formula	space group	theory	remark	energy of mixing from Li3Au8 and Li3Ag8 in the C2/m structure [meV/atom]
monoclinic Li-Ag-Au compound Li3Ag3Au5	#8	OFR2	doubtful: it includes the strain energy of another functional's geometry	-36.34
monoclinic Li-Ag-Au compound Li3Ag6Au2	#12	vdW-DF-cx	doubtful: it includes the strain energy of another functional's geometry	-22.27